Computed values

When the N<sub>i</sub>–N<sub>i</sub> complex in monoclinic hafnium oxide [P2<sub>1</sub>/c] (charge 0, atom: N with 1 N at 1.14 Å and 5 Hf at 2.33 to 2.91 Å, part of the defect) is calculated with HSE06 ΔSCF on r²SCAN geometries (remark: such values missed their lab check), the N 1s XPS chemical shift vs. N on the O site (q = -1) is 6.05 eV.

We ran r²SCAN ΔSCF on r²SCAN+rVV10 geometries on an N atom (in C6H18N3Sn; bonded to 2 C and Sn, and to Al of the surface) of reacted Sn(NMe2)4 (split into C6H18N3Sn (on Al and Ru) and C2H6N (on Al and Ru)) on clean RuAl(110) (coverage 1.00 per nm²) (remark: not checked against measurements; other products may be lower) and found that its ΔBE(N 1s) relative to N bound to 2 C and Sn in TDMASn vapor after adding the pre-adsorption work function φ is -0.65 eV, its N 1s core-level shift excluding final-state screening (vs. N coordinated to 2 C and one Sn in Sn(NMe2)4 gas, adsorbate-free substrate work function added) is 1.55 eV and its final-state (screening) part of the N 1s shift (relative to N bonded to 2 C and Sn in gaseous Sn(NMe2)4, after adding the adsorbate-free surface's work function) is -2.20 eV.

We ran r²SCAN ΔSCF on r²SCAN+rVV10 geometries on an N atom (in Cl2H2NZr; bonded to 2 H and Zr) of the adsorbed product of the step N-ZrCl3* + NH3 → N-ZrCl2(NH2)* + HCl (earlier: ZrCl4 binds at N-H and loses Cl as HCl) on β-Si<sub>3</sub>N<sub>4</sub>(0001) (6.0 NH<sub>2</sub>/nm², 6.0 NH/nm²) (coverage 0.67 per nm²) (remark: not checked against measurements; the product may have lower forms) and found that its XPS chemical shift of N 1s vs. N bonded to 3 H in NH<sub>3</sub>(g) is -4.64 eV, its N 1s XPS shift due to initial-state effects, relative to N with 3 bonded H neighbors in NH<sub>3</sub> vapor is -1.75 eV and its final-state contribution to the N 1s core-level shift relative to N bonded to 3 H in gas-phase NH<sub>3</sub> is -2.89 eV.

We ran r²SCAN ΔSCF on the N<sub>O</sub>–Sn<sub>In</sub> complex in IGZO (InGaZnO<sub>4</sub>) [P2/m] (Ga and Zn ordered in rows, charge 0, on the O site with 1 Ga at 1.94 Å and 3 In at 2.21 to 2.23 Å and the In site with 6 O at 2.17 to 2.23 Å, atom: N with 1 Ga at 1.92 Å, 1 Sn at 2.09 Å and 2 In at 2.17 to 2.18 Å, part of the defect) (remark: such values missed their lab check) and found that its N 1s XPS chemical shift vs. N on the O site (q = -1) is 0.51 eV, its initial-state N 1s binding-energy shift with respect to the N_O defect with charge -1 is 0.69 eV and its final-state component of the N 1s CLS (vs. N_O with q = -1) is -0.18 eV.

When an N atom (in C4H12N2Si; bonded to 2 C and Si; N-C 1.38 to 1.46 Å, N-Si 1.74 Å) of the adsorbed product of the step O-SiH(NMe2)2* + H → O-SiH(NMe2)(NMeCH2)* + H2 (earlier: SiH(NMe2)3 binds at O-H and loses NMe2 as HNMe2) on hydroxylated α-cristobalite SiO<sub>2</sub>(101) (single silanols, 4.9 OH/nm²) (coverage 0.61 per nm²) is calculated with PBEsol ΔSCF on r²SCAN+rVV10 geometries (remark: not checked against measurements; the product may have lower forms), the chemical shift ΔE<sub>b</sub> of the N 1s core level relative to N with 2 C and one Si as bonded neighbours in an isolated HSi(NMe2)3 molecule is 1.08 eV.

We ran PBEsol ΔSCF on r²SCAN+rVV10 geometries on an N atom (in C6H18N3Zr; bonded to 2 C and Zr) of the adsorbed product of the step O-H* + Zr(NMe2)4 → O-Zr(NMe2)3* + HNMe2 on hydroxylated monoclinic ZrO<sub>2</sub>(-111) surface (4.5 bridging OH/nm²) (coverage 0.75 per nm²) (remark: not checked against measurements; the product may have lower forms) and found that its N 1s BE shift vs. N bonded to 2 C and Zr in TDMAZ vapor is -0.55 eV.

When an N atom (in C6H19N3Si; bonded to H, 2 C and Si) of reacted SiH(NMe2)3 (rearranged) on Ir(111)-(2×2) with 0.25 ML of O in fcc sites (coverage 0.98 per nm²) is calculated with RPBE ΔSCF on r²SCAN+rVV10 geometries (remark: not checked against measurements; other products may be lower; the hole is probably overscreened in this small cell), the E<sub>B</sub>(N 1s) + Φ(adsorbate-free surface) − E<sub>B</sub>(N 1s, N bonded to 2 C and Si in gas-phase SiH(NMe2)3) is 2.61 eV.

We ran r²SCAN ΔSCF on HSE06 geometries on an N atom (bonded to 2 Si at 1.75 to 1.78 Å and 1 Ga at 1.98 Å; 2.7 Å from the defect's centre; 1.3 Å into the amorphous Si3N4 from the interface at the Ga face (0001) of GaN) at an N vacancy (charge -1; 1.5 Å into the amorphous Si3N4 from the interface at the Ga face (0001) of GaN) in a stack of polar-oriented GaN with Si<sub>3</sub>N<sub>4</sub> overlayers (remark: atoms' shifts narrowly missed their lab check; one small model of the interface; a bond of the stack has broken) and found that its XPS binding-energy shift of N 1s from the same atom's defect-free value is -2.22 eV.

When P on N's site next to P on N's site in wurtzite GaN [P63mc] (charge 0, atom: N with 4 Ga at 1.92 to 1.95 Å, 3.3 Å from the defect) is calculated with PBEsol ΔSCF on r²SCAN geometries (remark: such values missed their lab check), the N 1s binding energy shift with respect to the pristine bulk is -0.09 eV.

We ran r²SCAN ΔSCF on Si<sub>B</sub> in h-boron nitride (at the measured lattice, charge +1, atom: N with 3 B at 1.53 Å and 1 Si at 1.96 Å, 2.0 Å from the defect) (remark: such values missed their lab check) and found that its N 1s binding energy shift with respect to the pristine bulk is 2.54 eV, its N 1s initial-state CLS vs. defect-free bulk is 2.75 eV and its final-state contribution to the N 1s core-level shift relative to the perfect crystal is -0.21 eV.

We ran PBEsol ΔSCF on r²SCAN+rVV10 geometries on an N atom (bonded to 2 C and Hf) of intact adsorbed Hf(NMe2)4 on bare CoSi2(111), ending in a Si-Co-Si trilayer (coverage 0.91 per nm²) (remark: not checked against measurements; the hole is probably overscreened in this small cell) and found that its ΔBE(N 1s) vs. N bonded to 2 C and Hf in Hf(NMe2)4(g) after adding Φ of the adsorbate-free surface is 0.43 eV.

We ran r²SCAN ΔSCF on r²SCAN+rVV10 geometries on an N atom (in C2H6N; bonded to 2 C, and to Ti of the surface) of reacted Ta(NMe2)5 (split into C8H24N4Ta (on Si and Ti) and C2H6N (on Ti)) on clean C54 TiSi<sub>2</sub>(001) surface (coverage 0.64 per nm²) (remark: not checked against measurements; the thin slab distorts; the surface is metastable, as it has a lower form; other products may be lower) and found that its N 1s core-level shift with respect to the mean of the nonequivalent N sites bound to 2 C and Ta in gaseous PDMAT after adding the adsorbate-free surface's work function is -1.46 eV, its initial-state part of the N 1s shift (relative to N bonded to 2 C and Ta in gaseous Ta(NMe2)5, the mean over its unlike such atoms, after adding the adsorbate-free surface's work function) is 0.76 eV and its final-state (screening) part of the N 1s shift (relative to N bonded to 2 C and Ta in gaseous Ta(NMe2)5, the mean over its unlike such atoms, after adding the adsorbate-free surface's work function) is -2.22 eV.

When an N atom (in C6H18HfN3; bonded to 2 C and Hf; one of 2 alike) of reacted Hf(NMe2)4 (split into C6H18HfN3 (on Mo and O) and C2H6N (on Mo)) on Mo(110) with one threefold-site O atom per two top-layer Mo atoms (2×1 periodicity) (coverage 0.89 per nm²) is calculated with PBEsol ΔSCF on r²SCAN+rVV10 geometries (remark: not checked against measurements; other products may be lower; the hole is probably overscreened in this small cell), the ΔBE(N 1s) vs. N bonded to 2 C and Hf in Hf(NMe2)4(g) after adding Φ of the adsorbate-free surface is 0.11 eV.

We ran HSE06 ΔSCF on an N atom (bonded to 1 N at 1.55 Å and 3 Si at 1.80 to 1.91 Å; 1.5 Å from the defect's centre; 6.3 Å into the amorphous Si3N4 from the interface) at an N dangling bond (backed by two Si) (charge +1; 5.3 Å into the amorphous Si3N4 from the interface) in a stack of SiO2 on Si3N4 (model 2) (remark: atoms' shifts narrowly missed their lab check; one small model of the interface) and found that its XPS binding-energy shift of N 1s from the same atom's defect-free value is 3.02 eV.

When an N atom (in F2N; bonded to 2 F, and to Ti of the surface) of reacted NF3 (split into F2N (on Ti) and F (on Ti)) on TiN(111) covered by 2/3 ML O + 1/3 ML OH, both on the N sites that continue the bulk lattice (coverage 1.08 per nm²) is calculated with PBEsol ΔSCF on r²SCAN+rVV10 geometries (remark: not checked against measurements; an idealized termination; other products may be lower), the shift in N 1s core ionisation energy (binding energy plus adsorbate-free surface work function) relative to nitrogen attached to 3 F in NF<sub>3</sub> gas is -9.84 eV.

We ran r²SCAN ΔSCF on r²SCAN+rVV10 geometries on an N atom (in C4H13N2Si; bonded to 2 C and Si, and to Si of the surface) of reacted SiH(NMe2)3 (split into C4H13N2Si (on Si) and C2H6N (on Si)) on bare Si(100), with buckled dimers (p(2×2)) (coverage 0.85 per nm²) (remark: not checked against measurements; other products may be lower) and found that its chemical shift ΔE<sub>b</sub> of the N 1s core level relative to N with 2 C and one Si as bonded neighbours in an isolated HSi(NMe2)3 molecule is 1.49 eV, its initial-state component of the N 1s chemical shift with respect to N with one Si and 2 C neighbours in tris(dimethylamino)silane vapour is 3.71 eV and its final-state (screening) part of the N 1s shift (relative to N bonded to 2 C and Si in gaseous SiH(NMe2)3) is -2.22 eV.